DFT results

ZnSrBaP2 (space group Cmc21)
functional: DFT-LDA
electron band mass: 0.31 m0

Tl2ZnSnSe4 (space group I-42m)
functional: DFT (PBEsol)
remark: doubtful: the gap is so narrow that the bands may be inverted
electron band mass: 0.37 m0

RbKAsOF5 (space group Imm2)
functional: DFT (PBEsol)
electron band mass: 0.86 m0

Ag2TeS3 (space group Cc)
functional: DFT-LDA
electron band mass: 0.44 m0

Ag3RbK2O6 (space group P2/m)
functional: r2SCAN meta-GGA
electron band mass: 0.79 m0

PbLa2I2 (space group P-3m1), two-dimensional (2D) nanosheet, 2L
functional: HSE06+D3(BJ)
electron band mass: 0.25 m0

Al3Au3SeS5 (space group Cm)
functional: r2SCAN meta-GGA
remark: doubtful
electron band mass: 0.32 m0

In5Al3O12 (space group Imm2)
functional: HSEsol
electron band mass: 0.27 m0

Cu4Si2SeS5 (space group Cm)
functional: r2SCAN meta-GGA
electron band mass: 0.52 m0

Hf2SSe3 (space group Pmn21), two-dimensional (2D) nanosheet, 2L
functional: r2SCAN+D3(BJ)
electron band mass: 0.38 m0

InPS2Se2 (space group C2)
functional: DFT (PBEsol)
electron band mass: 0.86 m0

Sr8SiGe3O16 (space group P1)
functional: r2SCAN meta-GGA
electron band mass: 0.42 m0

Sc2SiGeO7 (space group Imma)
functional: r2SCAN meta-GGA
remark: doubtful
electron band mass: 2.80 m0

KTlHgSnTe4 (space group I222)
functional: DFT (PBEsol)
electron band mass: 0.19 m0

OsCs2O2F4 (space group C2/m)
functional: r2SCAN meta-GGA
remark: doubtful
electron band mass: 4.31 m0

RbTlIn2ICl3 (space group Pm)
functional: HSE06 hybrid DFT
electron band mass: 0.51 m0

ScSr2O3Cl (space group P4/nmm)
functional: DFT (PBEsol)
electron band mass: 0.49 m0

InAlGa2Se2S2 (space group Cm)
functional: rev-vdW-DF2
electron band mass: 0.14 m0

SrHN (space group Cmcm)
functional: DFT (PBEsol)
electron band mass: 0.30 m0

TlAsTe2 (space group R3m)
functional: r2SCAN+rVV10
electron band mass: 0.18 m0

Pb6STe5 (space group P-3m1)
functional: vdW-DF-cx
remark: doubtful
electron band mass: 0.13 m0

indium(II) sulfide (InS) (space group R-3m), two-dimensional (2D) nanosheet, 3L
functional: r2SCAN+D3(BJ)-ATM+SOC
electron band mass: 0.22 m0

InSc2Y3N6 (space group Pmm2)
functional: HSE06 hybrid DFT
remark: doubtful
electron band mass: 0.29 m0

GaAl3Zn4Ag4Te12 (space group P1)
functional: HSE06 hybrid DFT
electron band mass: 0.14 m0